Computed values

an extra Sn atom in amorphous In2O3, charge +4, Fermi level at mid-gap, mean over cells' lowest sites; DD-PBE0 on r2SCAN geometries (remark: not checked against measurements; a learned potential made the glass); solution energy with a gas-phase Sn atom as reference: -8.17 eV